Calculated properties

formula & space group & case & theory & volumetric change [%] \\
\hline
Mo1 Nb1 S8 W2 & P3m1, no. 156 & at 4 GPa & PBE+D3(BJ) & -5.714 \\